Computed values

Compound	Symmetry	System	Theory	Remark	Result
the reaction CH3CH(CH3)NC(CH3)NC(CH2)CH3* → CH3CH(CH3)NC(CH3)N* + CH3CCH2* on Al-terminated θ-CuAl2(001)	-	-	rev-vdW-DF2	not checked against measurements	reaction energy (each species adsorbed separately) -1.05 eV
argutite (germanium oxide)	-	Y substitutional on Ge (Y(Ge)), net charge -1 e	DFT (PBEsol)	-	distance from Y to O (the 2 nearest O) 2.11 Å; distance from Y to O (the 3rd to 6th nearest O) 2.13 Å
B2 HfRu	#221	at the r2SCAN equilibrium geometry	LAK + Boltzmann transport with a constant relaxation time	the same calculation in r2SCAN missed its lab check on Hall coefficients for a constant mean free path	ordinary weak-field Hall coefficient at 295 K (negative if electron-like) 6.18 ×10⁻¹⁰ m³/C
gas-phase dissociative ionization e⁻ + MoMeCl → MoMe + Cl⁺ + 2 e⁻	-	-	CCSD(T)//ωB97X-D3(BJ)	not checked against measurements	thermochemical threshold energy at 0 K 16.90 eV
bare Ru(0001)	-	reaction Ru(tmm)(CO)3 → Ru(tmm)(CO)2* + CO* (Ru(tmm)(CO)3 = tricarbonyl(trimethylenemethane)ruthenium) at a full inhibitor layer of trimethoxy(propyl)silane (bound by Si(nPr)(OMe)3 → SiC6H15O3* + ½ H2; 1.9 per nm²), less one molecule per cell,, 1.57 nm² cell	r2SCAN+rVV10	other bonds change too	Bader charge of the reacting C atom at the transition state 0.72 e
gas-phase dissociative electron attachment e⁻ + Si2Me6 → SiMe3⁻ + SiMe3	-	-	CCSD(T)//ωB97X-D3(BJ)	not checked against measurements	thermochemical threshold energy at 0 K 2.53 eV
polar dissociation of an isolated InCl(NH₂)₂ molecule to In(NH₂)₂⁺ and Cl⁻ by electron impact	-	-	r2SCAN-D4//ωB97X-D3(BJ)	not checked against measurements	thermochemical threshold energy at 0 K 7.16 eV
gallium zinc oxide (amorphous, 1 Ga per 5 Zn)	-	O atom (bonded to 4 Zn; 3.57 Å from the defect) (the lower in coupling of 2 such) at an O vacancy holding one H (charge -1; as H on metal; the missing O was bonded to 4 Zn; nearest metals Zn at 1.4 Å, Zn at 1.6 Å, Zn at 1.8 Å, Zn at 2.2 Å and Zn at 3.6 Å)	HSE06 on r2SCAN geometries	such values missed their lab check; a learned potential made the glass; metals trap two of the electrons, and in HSE06 such forms are almost never as stable as charge +1	quadrupole coupling C_Q of ¹⁷O -3.06 MHz
gaseous Mo(cod)	-	name: (1,5-cyclooctadiene)molybdenum	binary-encounter-Bethe (BEB) theory on Hartree-Fock orbitals with an ωB97M-V threshold	not checked against measurements; Hartree-Fock's electronic state may differ from DFT's	total electron-impact ionization cross section at 8 eV 0.381 Å²; total electron-impact ionization cross section at 10 eV 1.43 Å²; total electron-impact ionization cross section at 12 eV 3.08 Å²; total electron-impact ionization cross section at 15 eV 6.29 Å²; total electron-impact ionization cross section at 20 eV 12.0 Å²; total electron-impact ionization cross section at 30 eV 19.8 Å²
α-quartz SiO2	P3221	Mg on Si's site, net spin 0 μB at charge 0 and 1 μB at charge -1	DFT (r2SCAN)	it has rearranged away from the named sites; the spin is unsure; a lower electronic state was found; one vibration describes it poorly; such barriers missed their lab check, and real ones can be far lower	classical capture barrier from the configuration-coordinate curves (electron capture at charge 0) 0.01 eV; classical capture barrier from the configuration-coordinate curves (hole capture at charge -1) 0.02 eV
AuCu3-type LuGa₃	-	-	PBEsol + Boltzmann transport with electron-phonon scattering	the same calculation in r2SCAN missed its lab check	phonon-limited resistivity at 295 K 11.7 μΩ cm; electron mean free path at 295 K, as ρλ over the phonon-limited resistivity 7.76 nm
amorphous HfO2 with 6.7 OH per nm², after adsorbing 3.3 HF per nm²	-	1.20 nm² cell	r2SCAN+rVV10	a rebuilt layer, which a real surface needn't reach; one patch of a glass that a learned potential made	number of broken back bonds in the cell 6
indium zinc oxide (amorphous, 5 In per 1 Zn)	-	O atom (bonded to 4 In; 2.66 Å from the defect) at an O vacancy holding two H (charge +2; as one H on metal and a hydroxyl; the missing O was bonded to 3 In; nearest metals In at 2.1 Å, In at 2.1 Å, In at 2.3 Å, In at 3.4 Å and In at 3.6 Å)	HSE06 on r2SCAN geometries	such values missed their lab check; a learned potential made the glass; includes a lasting rearrangement of the glass	quadrupole coupling C_Q of ¹⁷O -2.00 MHz
isolated neutral Cu–Cd atom pair	-	lowest state identified, atoms colliding head-on, vs. initial relative kinetic energy	scalar-relativistic PBE0	not checked against measurements	distance of closest approach (at 1 eV) 1.993 Å; distance of closest approach (at 3 eV) 1.834 Å; distance of closest approach (at 10 eV) 1.603 Å; distance of closest approach (at 30 eV) 1.366 Å; distance of closest approach (at 100 eV) 1.100 Å; distance of closest approach (at 300 eV) 0.853 Å
pristine α-Al₂O₃(0001)	-	C atom (in CH3In; bonded to 3 H and In) of reacted InMe3 (split into CH3In (on O) and 2 × CH3 (on Al)), coverage 0.73 × 10¹⁴ cm⁻²	PBEsol ΔSCF on r2SCAN+rVV10 geometries	not checked against measurements; other products may be lower	core-level C 1s binding-energy shift (relative to C bonded to 3 H and In in gaseous InMe3) -0.14 eV
gas-phase reaction RuCpEt(CO)2 + NH3 → RuCp(NH2)(CO)2 + C2H6	-	-	ωB97M(2)//PBE0-D3(BJ)	not checked against measurements	reaction enthalpy at 298 K 28.6 kJ/mol
gas-phase reaction SiH3(NiPr2) + HF → SiH2F(NiPr2) + H2	-	-	r2SCAN-D4//PBE0-D3(BJ)	-	reaction enthalpy at 298 K -150.3 kJ/mol
otherwise clean Si(001)-(2×1) surface	-	reaction H* + H* → H2(g) (recombinative desorption) at the two atoms of one dimer (Si-H and C-H), in-plane supercell area 2.36 nm²	transition-state theory on rev-vdW-DF2//r2SCAN+rVV10	r2SCAN+rVV10 missed its lab check on barriers	log10 of the rate constant of crossing the barrier in s⁻¹ (400 °C) -5.5; log10 of the rate constant of crossing the barrier in s⁻¹ (600 °C) -1.1; log10 of the rate constant of crossing the barrier in s⁻¹ (800 °C) 1.7; log10 of the rate constant of crossing the barrier in s⁻¹ (1000 °C) 3.6
La-doped tetragonal (P42/nmc) HfO₂ with La on 6.25% of cation sites and compensating vacancies on 1.56% of O sites	-	Hf₃₀La₂O₆₃ SQS supercell, one configuration, matched to the polar phase's (111) plane at -2% biaxial strain, own lowest-energy orientation	DFT (PBEsol)	the same calculation in r2SCAN+rVV10 missed its lab check; the tetragonal cell is distorted, and is tetragonal only on average	mean static permittivity (at fixed strain) 34.0; static permittivity normal to the film (at fixed strain, with its fourfold axis at about 55° to the film's normal) 44.1; lowest principal static permittivity (at fixed strain) 25.0; middle principal static permittivity (at fixed strain) 27.1; highest principal static permittivity (at fixed strain) 50.0
bare RuAl(110)	-	N atom (in H4NSi3; bonded to 3 Si) of reacted trisilylamine (split into H4NSi3 (on Al and Ru) and 5 × H (on Ru)), coverage 1.00 per nm²	PBEsol ΔSCF on r2SCAN+rVV10 geometries	not checked against measurements; other products may be lower	core-level N 1s binding-energy shift (relative to N bonded to 3 Si in gaseous SiH3(NSi2H6), after adding the adsorbate-free surface's work function) -2.70 eV
dissociation step *Ti(C₆H₆)(NH₃) → *Ti(C₆H₆) + *NH₃ on the (100) facet of TiN terminated by both N and Ti	-	-	r2SCAN+rVV10//rev-vdW-DF2	this method puts whole depositions too far uphill	reaction energy (each species adsorbed separately) 0.12 eV
dissociation step *CH₃C(CH)NCCHN → *CH₃C(CH)NC + *HCN on the (100) facet of CoSi terminated by both Co and Si	-	-	harmonic transition-state theory on optB88-vdW//rev-vdW-DF2	the same calculation in rev-vdW-DF2 missed its lab check on barriers	log10 of the forward rate constant in s⁻¹ (200 °C) 1.4; log10 of the forward rate constant in s⁻¹ (300 °C) 3.5; log10 of the forward rate constant in s⁻¹ (400 °C) 5.1; log10 of the backward rate constant in s⁻¹ (300 °C, per site at unit coverages) 3.6
ZnInGaO4	R3m	Sb on Zn's site, ordered model, charge +1, no free-carrier scattering, 1e20 defects/cm³, 300 K, relaxation-time approximation	r2SCAN + T-matrix and Boltzmann transport	this method missed its lab check on dopants that give free carriers; the defect's scattering is probably a little low; the real, disordered material conducts heat much less well	phonon frequency (below which 50% of the heat is carried) 2.3 THz; phonon mean free path (below which 50% of the heat is carried) 40 nm
a-HfO₂/a-In₂O₃ interface with a nearby oxygen vacancy	-	6.5 Å into the amorphous In2O3 from interface 1, total charge +2, reaction: H in the O vacancy + H on a nearby anion → the vacancy + H2	HISS + transition-state theory with a kT/h prefactor	one path at one site in one model; may include a change elsewhere in the stack; the products have a lower arrangement; not checked against measurements	log10 of the zero-point-corrected reverse rate per second (at 125 °C) 4.0; log10 of the zero-point-corrected reverse rate per second (at 400 °C) 7.9